At the r2SCAN level, a (0001) film of LiHg3 (about 7 Å thick, with Au for the outermost Hg) shows a density of states within about 0.2 eV of the Fermi level of 0.347 states/eV per atom. According to r²SCAN+rVV10, the (11-20) surface of TiMoN2 (P-6m2) (4.3 Å film) has a work function of 3.9 eV.